First-principles data

formula & space group & system & theory & remark & result \\
\hline
chalcopyrite copper gallium diselenide & - & (110) surface, d_slab = 8.0 Å & RPBE & doubtful: it includes the strain energy of another functional's geometry & surface energy γ 0.25 J m-2 \\
ordered Ge0.5Si0.5O2 & P-42_1m & (100) surface, d_slab = 4.4 Å & LDA & - & ionization energy 7.99 eV \\